Calculated properties

intermetallic TaMo5 (Cmmm, no. 65), +2% (001) biaxial strain, out-of-plane dimension fixed by PBEsol => lowest zone-center optical phonon frequency (negative if imaginary) 152.5 cm^-1